Simulation summary

- O12 Pt2 Ru3 Zn1 (P-421m, tetragonal): r2SCAN cell volume per atom 11 Å3/atom
- Mn4 O9 V2 (P-3c1, trigonal): r2SCAN+U largest site-resolved magnetic moment 4.12 μB, magnetization 0.00 T, FM stabilisation energy against the most favourable competing order -13.8 meV per magnetic atom
- Ca7 Co4 N12 Na5 (C2, monoclinic), neutral vacancy on the N sublattice: r2SCAN change in total cell magnetization due to one vacancy 0.25 μB
- Cu4Ga3AlTe8 (C2): r2SCAN+rVV10 ρ_calc 5.82 g cm⁻³, decomposition energy ΔEd (compound minus competing phases) 0 meV atom⁻¹, cohesion energy 3.43 eV atom⁻¹